Simulation summary

We ran r2SCAN on tetragonal TaNb3Cr8 in P-4m2 and found that its ρ is 8.873 g cm⁻³, its avg. NN distance rNN is 2.574 Å, its lattice parameter a is 4.872 Å, its lattice parameter c is 6.905 Å, its average bond length from Ta to its 16 closest atoms is 2.888 Å and its average bond length from Nb to its 16 closest atoms is 2.891 Å.
When Ge-site Co (Co_Ge) in chalcopyrite ZnGeP2 (sublattice concentration 1/8) is calculated with HSE06 (remark: doubtful: it includes the strain energy of another functional's geometry), the substitution energy E_sub is 1.56 eV.
When La-site Ti (Ti_La) in monoclinic Rb2LaBiS4 in P2/m (sublattice concentration 1/4) is calculated with r2SCAN, the total spin magnetic moment of the cell is 1 μ_B and the maximum local spin moment is 0.891 μ_B.
We ran HSE06 on the (10-11) surface of Y4Pd2Ag in R-3m (8.4 Å film) and found that its DOS within ~0.2 eV of EF is 0.707 states/eV per atom.
We ran HSE12 on trigonal Pt2PTe3 in P-3m1 and found that its DOS within ~0.4 eV of EF is 0.220 states/eV per atom.
When Sc4AsP2Se in P4/mmm is calculated with MACE-MPA-0 (machine-learned potential), the bulk modulus is 93 GPa.
We ran PBEsol on a (11-20)-oriented surface of rhombohedral CoNiCu6 in R3m (5.0 Å thick) and found that its avg. NN distance rNN is 2.405 Å, its distance between the top and bottom atomic planes of the slab is 3.621 Å and its minimum nearest-neighbour distance is 2.303 Å.
We ran PET-MAD-S 1.6 (machine-learned potential) on a (100)-oriented surface of tetragonal SrS3 in P-421m (16.6 Å thick) and found that its surface energy is 0.41 J/m^2.